layered LiVO2 in R-3m by LAK (remark: in its own antiferromagnetic order) => net magnetic moment μ 0.00 μ_B/atom
Al₂Mn₃Si₃O₁₂ in Ia-3d, no. 230 by optB88-vdW (remark: in its own antiferromagnetic order) => net magnetic moment μ 0.00 μ_B/atom